{"formula": "MoBr4 on the (321) surface of molybdenum", "xc": "rev-vdW-DF2", "remark": "this method missed its lab check on binding energies", "harmonic free energy of adsorption at 10 Pa and 200 °C [eV]": -5.15, "harmonic free energy of adsorption at 10 Pa and 300 °C [eV]": -4.86, "harmonic free energy of adsorption at 10 Pa and 400 °C [eV]": -4.58}
{"formula": "cubic TiN", "sg": "Fm-3m, No. 225", "case": "free-standing [100] nanowire (d = 0.96 nm), 32 atoms per repeat, as Ti16N16", "xc": "DFT-r2SCAN", "remark": "magnetic here, unlike the bulk, perhaps spuriously", "mean relative bond-length change Δd/d0 on relaxing the ideal bulk-truncated structure [%]": -1.0, "maximum wire width measured from nucleus to nucleus [Å]": 8.8}
{"formula": "amorphous SiOC (9 at.% C, no H, modeled as Si42C10O64)", "case": "reaction Si-O + HCl → Si-Cl + H-O of one molecule with one Si-O bond, at one 1.68 Å bond picked for a low product, with the attacked Si bonded to 3 O and 1 C, and the leaving O to 2 Si at an angle of 125° to the bond", "xc": "transition-state theory on r²SCAN+rVV10", "remark": "not checked against measurements; the glass is a bond-switching model; no tunnelling or back reaction", "log10 of the pre-exponential factor in s⁻¹ at 25 °C, including the zero-point contribution": 12.4, "log₁₀ of the elementary-step rate constant in s⁻¹ once the molecule has reached the bond, at 400 °C": 6.6, "decadic logarithm of the rate in s⁻¹, normalised per bond, with the dissolved molecules in equilibrium with 1 bar of gas at 400 °C": 3.7, "log10 of the pre-exponential factor in s⁻¹ at 400 °C, including the zero-point contribution": 11.9, "log₁₀ of the elementary-step rate constant in s⁻¹ once the molecule has reached the bond, at 900 °C": 8.7, "decadic logarithm of the rate in s⁻¹, normalised per bond, with the dissolved molecules in equilibrium with 1 bar of gas at 900 °C": 4.6}
{"formula": "the reaction cyclo[CH(SiH)CHCHCHCH]* → (Cp)* + SiH* on Ni/Si-terminated NiSi(111)", "xc": "RPBE//rev-vdW-DF2", "activation energy from the adsorbed reactant [eV]": 0.32}
{"formula": "amorphous form of InGaZnO4", "case": "O atom (neighbours Ga at 1.90 Å (which has 5 O), Ga at 1.91 Å (5 O), In at 2.16 Å (6 O), In at 2.26 Å (6 O)), defect-free, quenched sample 8", "xc": "r²SCAN ΔSCF", "remark": "not checked against measurements; a learned potential made the glass", "O 1s BE shift vs. mean O BE of the defect-free film [eV]": 0.03}
{"formula": "B4 ZnO", "case": "sodium-for-zinc substitution neighboring the hydrogen interstitial, charge 0, Cs symmetry, local vibrational mode: the 3rd highest of 4, a bend or wag of H across its bond to O", "xc": "PBEsol at r²SCAN's lattice", "harmonic wavenumber ν̃ [cm^-1]": 800}
{"formula": "gas-phase reaction CoBr3 → CoBr2 + Br", "xc": "ωB97M-V//PBE0-D3(BJ)", "remark": "unsure, as CCSD(T) disagrees", "bond dissociation enthalpy at 298 K [kJ/mol]": 95.1, "G(products) − G(reactants) at 298 K and 1 bar [kJ/mol]": 61, "G(products) − G(reactants) at 500 K and 1 bar [kJ/mol]": 38, "G(products) − G(reactants) at 700 K and 1 bar [kJ/mol]": 14}
{"formula": "amorphous SiO2 with 4.1×10¹⁴ OH/cm²", "case": "reaction O-H* + Ru(chd)(CO)3 → O-Ru(CO)3(chd·H)* (Ru(chd)(CO)3 = tricarbonyl(1,3-cyclohexadiene)ruthenium), 1.45 nm² cell, gas at 10 Pa", "xc": "transition-state theory on rev-vdW-DF2//r²SCAN+rVV10", "remark": "this method missed its lab check on sticking probabilities; an approximate top, which may be no true saddle; one patch of a glass that a learned potential made; the slab has a lower form", "activation energy of the reaction from the adsorbed state, from the local Arrhenius slope at 250 °C [eV]": 0.66, "log10 of the forward rate constant from the adsorbed state (s⁻¹) at 250 °C": 7.1, "log10(k_−1/s⁻¹) for the reverse step at 250 °C": 10.2, "log10 of the forward turnover frequency in s⁻¹ at 250 °C, neglecting the reverse reaction": -1.1}
{"formula": "amorphous In-Ga-Zn-O (In:Ga:Zn = 4:1:1)", "case": "In atom (bonded to 5 O; to 6 O without the defect; 2.27 Å from the defect) at an O vacancy (charge 0; the missing O was bonded to 3 In and 1 Ga; nearest metals Ga at 1.5 Å, In at 1.8 Å, In at 2.3 Å, In at 2.8 Å and In at 3.8 Å)", "xc": "DFT-r2SCAN", "remark": "such values missed their lab check, which had only other elements; a learned potential made the glass", "¹¹⁵In nuclear quadrupole coupling constant (C_Q) [MHz]": -111, "EFG tensor asymmetry": 0.31}
{"formula": "gas-phase oxidative addition CoCp(CO) + NH3 → CoH(NH2)Cp(CO)", "xc": "r²SCAN-D4//ωB97X-D3(BJ)", "remark": "the same calculation in ωB97M-V missed its lab check on transition metals' reaction enthalpies", "enthalpy of reaction at 298 K [kJ/mol]": 13.7}
{"formula": "RuF* → Ru* + F* on I-precovered Ru(0001) (5.9 I/nm²)", "case": "1.02 nm² cell", "xc": "r²SCAN+rVV10//rev-vdW-DF2", "remark": "this method puts whole depositions too far uphill", "energy change of the surface reaction, each species adsorbed on its own [eV]": 0.05}
{"formula": "O⁺ fragment ion production via e⁻ + VO(OH)3 → V(OH)3 + O⁺ + 2e⁻ in the gas phase", "xc": "CCSD(T)//ωB97X-D3(BJ)", "remark": "not checked against measurements; some of this molecule's thresholds have a large triples correction", "thermodynamic threshold energy at 0 K [eV]": 20.03}
{"formula": "monoclinic HfO2", "case": "titanium-for-hafnium substitution, charge -1, spin 1/2, about C1 symmetry, nucleus: O with 2 Hf at 2.00 to 2.09 Å and 1 Ti at 2.05 Å, 2.05 Å from the atom with the most spin", "xc": "DD-PBE0 on HSE06 geometries", "¹⁷O A_iso [MHz]": 4.26, "oxygen-17 anisotropic hyperfine constant b, defined by A∥ = a + 2b [MHz]": -2.16, "nuclear quadrupole coupling constant of ¹⁷O [MHz]": 0.91, "site spin magnetisation (Voronoi-cell integration) [electrons]": 0.018}
{"formula": "gaseous AlCl3(PH3)", "case": "name: trichloro(phosphine)aluminium", "xc": "ωB97M-V//ωB97X-D3(BJ)", "remark": "not checked against measurements", "first vertical ionization energy [eV]": 11.03, "adiabatic electron affinity [eV]": 0.66, "anion VDE [eV]": 1.95}
{"formula": "isolated slab with 6 metal-atom layers built from bulk ferroelectric Pca21 Hf0.5Zr0.5O2 in the (100) orientation", "case": "polar axis c, Hf and Zr in alternate planes, at -3% biaxial strain, bare", "xc": "r²SCAN on r²SCAN+rVV10 geometries", "remark": "not checked against measurements", "specific surface energy (mean of both faces, relative to the equally strained crystal) [J m⁻²]": 1.66, "energy with respect to strain-free monoclinic bulk (P21/c) [meV per cation]": 561.6, "bulk energy difference ΔE (equally strained parent crystal minus unstrained monoclinic P21/c) [meV per cation]": 148.0, "E_vac(P+ face) − E_vac(P− face) [eV]": -0.18}
{"formula": "gas-phase ion-pair formation e⁻ + InMe2(GeH3) → InMe(GeH3)⁺ + CH3⁻ + e⁻", "xc": "CCSD(T)//ωB97X-D3(BJ)", "remark": "not checked against measurements", "thermodynamic threshold energy at 0 K [eV]": 8.56}
{"formula": "interstitial O2 in amorphous In-Ga-O (In:Ga = 1:2)", "case": "charge -2, as a peroxide ion, with O bonded to Ga at 1.95 Å, Ga at 2.01 Å, and O bonded to Ga at 2.07 Å, In at 2.41 Å", "xc": "DFT-r2SCAN", "remark": "a learned potential made the glass", "O–O bond distance [Å]": 1.484, "highest harmonic vibrational frequency of the defect atoms (host fixed) [cm^-1]": 858, "mean atoms-in-molecules (AIM) charge of that oxygen [e]": -0.72}
{"formula": "reaction Cu(CH3N(CH3)CH2CH(CH2)O)(dmap)* → Cu(dmap)* + CH3N(CH3)CH2CH(CH2)O* on Al-terminated θ-CuAl2(001)", "case": "dmap: 1-dimethylamino-2-propoxide", "xc": "harmonic transition-state theory on r²SCAN+rVV10//rev-vdW-DF2", "remark": "the same calculation in rev-vdW-DF2 missed its lab check on barriers; the surface itself rearranges; the barrier may be too low, as DFT didn't follow the whole path", "log10(k_rev/s⁻¹) at 300 °C, per site at unit coverages": -4.0}
{"formula": "SiI2N(CH3)2 adsorbate on the silicon-terminated (112) face of tetragonal-phase MoSi2", "xc": "rev-vdW-DF2", "remark": "this method missed its lab check", "E_f vs. CH4(g), NH3(g), SiH4(g), HI(g) and H2(g) [eV]": -1.94}
{"formula": "HCl/hydroxylated m-ZrO2(-111), θ(HCl) = 4.5 nm⁻², bridging OH before adsorption 4.5 nm⁻²", "case": "1.33 nm² cell", "xc": "r²SCAN+rVV10", "remark": "a rebuilt layer, which a real surface needn't reach", "mean net atomic charge (Bader) before modification, surface Zr that gains 1 added Cl neighbors [e]": 2.69, "post-modification mean Bader charge of surface Zr bound to 1 added Cl [e]": 2.66, "starting mean length of the surviving Zr–O back bonds at surface Zr to which 1 added Cl will be bonded [Å]": 2.177, "average backbond length to O after the modification for surface Zr bound to 1 of the added Cl (intact backbonds only) [Å]": 2.160}
{"formula": "hydrogenated amorphous silicon-carbon alloy (a-SiC:H) with 42 at.% H (model composition Si40C44H60)", "case": "reaction Si-C + H2O → Si-OH + H-C of one molecule with one Si-C bond, lowest found in a search over such bonds", "xc": "PBE0-D3(BJ) on r²SCAN+rVV10 geometries", "remark": "barely checked against measurements; the glass is a bond-switching model; probably about 0.2 eV too low, to judge by coupled cluster on molecules", "ΔE‡ (relative to the separated gas molecule and glass) [eV]": 1.00}
{"formula": "amorphous In-Ga-Zn-O (In:Ga:Zn = 1:3:6)", "case": "O atom (neighbours Ga at 1.80 Å (which has 3 O), Ga at 1.89 Å (4 O), Zn at 2.13 Å (4 O); 2.6 Å from the defect) at an O vacancy (charge +1; the missing O was bonded to 1 Ga and 3 Zn; nearest metals Ga at 1.8 Å, Zn at 1.9 Å, Zn at 2.1 Å, Zn at 2.6 Å and Ga at 3.1 Å)", "xc": "HSE06 on r²SCAN geometries", "remark": "not checked against measurements; a learned potential made the glass; this form is never the stable one in HSE06", "¹⁷O a_iso [MHz]": -101, "¹⁷O hyperfine principal value (smallest in magnitude) [MHz]": -85.0, "intermediate-magnitude principal value of the ¹⁷O hyperfine tensor [MHz]": -86.0, "largest-magnitude principal value of the ¹⁷O hyperfine tensor [MHz]": -132}
{"formula": "gas-phase AsH3⁺ formation via e⁻ + BCl(AsH3) → BCl + AsH3⁺ + 2e⁻", "xc": "r²SCAN-D4//ωB97X-D3(BJ)", "remark": "not checked against measurements; the neutral has a lower form", "thermodynamic threshold energy at 0 K [eV]": 9.80}
{"formula": "O_i near the a-SiO2/a-InGaZnO4 interface", "case": "1.1 Å into the amorphous InGaZnO4 from interface 2, bonded to 3 In at charge +2, bonded to 1 Ga + 2 Zn at charge -2, Fermi level at the VBM of amorphous InGaZnO4, against O2 molecules", "xc": "DFT-HSE06", "remark": "one site in one model; not converged with the cell's size; not checked against measurements", "ΔHf (q = -2) [eV]": 4.65}